DFT results

MgO2 (Pa-3), As substituting for Mg, 1 in 16 | MACE-MPA-0+D3(BJ) (machine-learned potential) (remark: doubtful: the cell's symmetry or starting geometry may have kept it from a lower structure) | substitutional energy 3.03 eV
orthorhombic FeSO4 (#31), (100) surface plane, 8.9 Å film | HISS (remark: not the ground state; doubtful: the result may have an error that comes from the set-up or the analysis) | max. atomic spin moment m_s 3.604 Bohr magnetons
rhombohedral Sn3P4 (#166), neutral v(Sn) (6-fold site), 28-atom cell | GGA-PBEsol | density of states within about 0.4 eV of the Fermi energy 0.426 states/eV per atom
tetragonal Ag4Au5Ge (#123) | SevenNet-l3i5 (machine-learned potential) | bulk modulus 108 GPa
orthorhombic Ni3Pt3Ti2 (#47) | r²SCAN (remark: doubtful: the average over energy may be far from the value at the Fermi level itself, and can even change the other way) | density of states within about 0.4 eV of the Fermi energy 0.532 states/eV per atom
orthorhombic VNiO4 (#74) | optPBE-vdW (remark: doubtful: the moment doesn't fit the electron count, so bands are partly filled on this k-mesh) | max. atomic spin moment m_s 0.702 Bohr magnetons
MgSc4In3 (Pmma), Ta substituting for Sc (site 2 of 2), 1 in 16 | WC | density of states within about 0.4 eV of the Fermi energy 0.850 states/eV per atom
hexagonal CoTi6S2 (#189), (10-10) surface plane, 5.8 Å film | HSE06 | density of states within about 0.2 eV of the Fermi energy 0.797 states/eV per atom
monoclinic Zr2HfCa3N6 (#12), (100) surface plane, 14.1 Å film | LDA | conduction band minimum below the vacuum level 3.14 eV
orthorhombic H2MoO3Cl2 (#31), Ta(Mo), 1 in 4 | HSE06 | calculated energy of the lowest unoccupied state relative to the highest occupied state 1.904 eV | net spin magnetic moment per cell 1 Bohr magnetons | max. atomic spin moment m_s 0.686 Bohr magnetons
2H-CuAlO2 (P63/mmc), Ru substituting for Al, 5.56% Ru | PBE0-1/3 (remark: doubtful) | calculated widest gap in the density of states around E_F 4.027 eV
Ti5Ru4Al (P4/mmm), (110) surface, 8.7 Å film | HISS (remark: doubtful: it includes the strain energy of another functional's geometry) | surface energy γ 2.75 J m⁻²
monoclinic Ga6Cu6Zr (#12), neutral v(Ga) (site 2 of 3), 26-atom cell, from the pure elements | r²SCAN | E_f 1.42 eV
monoclinic Mo4S5Te3 (#6), neutral Te(S) (site 5 of 5), 24-atom cell, from the pure elements | LDA (remark: doubtful: it includes the strain energy of another functional's geometry) | E_f 1.06 eV
BaLaTi2O6 (P4/mmm), neutral O vacancy (site 2 of 3), 30-atom cell | r2SCAN+D3(BJ) | density of states within about 0.4 eV of the Fermi energy 0.325 states/eV per atom
tetragonal Ga2In3Te5 (#139) | r²SCAN | a-axis lattice constant 4.336 Å | c 30.23 Å | calculated density 6.556 g/cc | mean nearest-neighbor separation 3.005 Å | smallest interatomic separation 2.970 Å
Fe2AlGe (Pm-3m), As substituting for Ge (site 1 of 2), 1 in 8 | r²SCAN | substitutional energy 0.03 eV
tetragonal CuAgAuPd (#99), (110) surface plane, 6.1 Å film | GGA-PBEsol (remark: doubtful) | density of states within about 0.2 eV of the Fermi energy 0.342 states/eV per atom
cubic Cu4PtNb (#216), Zn(Cu), 1 in 16 | MACE-MPA-0 (machine-learned potential) | substitutional energy -0.16 eV
orthorhombic Al6NiRhCo4 (#44) | PET-OMat-S (machine-learned potential) | bulk modulus 171 GPa
monoclinic Sn6GeSi5 (#6), neutral v(Sn) (site 2 of 6), 24-atom cell | r²SCAN | mean outward displacement of first-shell atoms from the defect site -0.662 Å | maximum change in position of a host atom 2.315 Å
TiRu6Al5 (I4/mmm), neutral Al-on-Ru antisite (next to 6 Al and 2 Ti), 24-atom cell | LAK (remark: doubtful) | density of states within about 0.4 eV of the Fermi energy 0.449 states/eV per atom
alpha-CV2, (001) surface plane, 7.5 Å film | TASK | calculated band gap 0.00 eV; vs experimental value: bulk VC0.5 (alloy, orthorhombic, Pbcn): band gap 0 eV (a metal, no gap)
orthorhombic Zn2NiPd3 (#65), (010) surface plane, 19.0 Å film | HSE06 | calculated band gap 0.00 eV